Calculated properties

diffusion of the Ni self-interstitial along the Σ5 (210)[001] symmetric tilt grain boundary in fluorite NiSi2
functional: RPBE
remark: not checked against measurements
segregation energy from the same defect in bulk NiSi2 (negative if bound): -2.29 eV

diffusion of the Si self-interstitial along the coincidence interface of Si-terminated NiSi2(111) with Si-terminated 3C-SiC(111), matched at 9:13 surface cells, rotated by 13.9°, SiC strained by 2.9% and 2.9%
functional: RPBE
remark: the same calculation in r2SCAN missed its lab check; an idealized interface; the defect's lowest form includes an antisite, and might come apart
segregation energy from the same defect in bulk NiSi2 (negative if bound): -2.45 eV